[hybrid DFT (HSE06)] N substituting for Si at the CoSi2(001)/Si(001) interface with a half monolayer of Co, 1.69×10¹⁴ per cm² (remark: another sort of site lies lower; the contact is strongly strained; a lone dopant may differ; an idealized interface; the same calculation in r2SCAN failed its lab check): segregation energy (from the interior of Si) = -1.09 eV, segregation energy (from the interior of CoSi2) = -3.12 eV, partition energy (inside CoSi2 less inside Si) = 2.03 eV
[hybrid DFT (HSE06)] NiSi(001)/Si(001) junction with Zr replacing Ni at the interface, 1.12×10¹⁴ per cm² (remark: another sort of site lies lower; the contact is strongly strained; an idealized interface; the same calculation in r2SCAN failed its lab check): segregation energy (from the interior of NiSi) = -2.63 eV
[hybrid DFT (HSE06)] F in an interstitial site at the interface between TiN(001) and the Si(001) substrate, 1.35×10¹⁴ per cm² (remark: the contact is strongly strained; an idealized interface; the same calculation in r2SCAN failed its lab check): segregation energy (from the interior of Si) = -2.59 eV, segregation energy (from the interior of TiN) = -5.39 eV, partition energy (inside TiN less inside Si) = 2.79 eV
[DFT (r2SCAN)] H as an interstitial at the interface of WSi2(110) on Si(001), 1.12×10¹⁴ per cm² (remark: an idealized interface; this method failed its lab check): segregation energy (from the interior of Si) = -1.93 eV, segregation energy (from the interior of WSi2) = -1.62 eV, partition energy (inside WSi2 less inside Si) = -0.31 eV, shift of the electron barrier (doped less clean) = -0.03 eV
[DFT (r2SCAN)] aluminum replacing silicon at the interface between type-A CoSi2(111) and Si(111), 1.95×10¹⁴ per cm² (remark: the contact is strongly strained; an idealized interface; this method failed its lab check): segregation energy (from the interior of Si) = -1.45 eV, segregation energy (from the interior of CoSi2) = -0.50 eV, partition energy (inside CoSi2 less inside Si) = -0.95 eV
[DFT (r2SCAN)] interstitial O at the ZrSi2(010)/Si(001) interface, 0.42×10¹⁴ per cm² (remark: the contact is strongly strained; an idealized interface; this method failed its lab check): segregation energy (from the interior of Si) = -0.18 eV, segregation energy (from the interior of ZrSi2) = -0.92 eV
[DFT (r2SCAN)] C49-TiSi2(131)/Si(111):S_Si, interface site, 0.65×10¹⁴ per cm² (remark: an idealized interface; this method failed its lab check): segregation energy (from the interior of Si) = -2.31 eV, segregation energy (from the interior of C49-TiSi2) = -1.69 eV, shift of the electron barrier (doped less clean) = 0.02 eV
[hybrid DFT (HSE06)] F interstitial at the Al(001)/Si(001) interface, 1.69×10¹⁴ per cm² (remark: another sort of site lies lower; the contact is strongly strained; a lone dopant may differ; an idealized interface; the same calculation in r2SCAN failed its lab check): segregation energy (from the interior of Si) = -2.25 eV, segregation energy (from the interior of Al) = -1.64 eV, partition energy (inside Al less inside Si) = -0.62 eV